Computed values

| Crystal | Symmetry | System | Functional | Remark | Result |
|---|---|---|---|---|---|
| Heusler Co2MnGa | Fm-3m | (111) in-plane biaxial strain of -1% | HSE06 hybrid DFT | doubtful | lowest optical phonon at the zone centre (negative if imaginary) 179.9 cm⁻¹ |
| rhombohedral Nb1 O8 W3 | R3m | - | HSE06+D3(BJ) | doubtful: it includes the strain energy of another functional's geometry | formation energy -1.95 eV/atom |